* gaseous SiHMe2Cl, name: chlorodimethylsilane: ωB97X-D3(BJ) angle subtended at Si by Cl and H 106 deg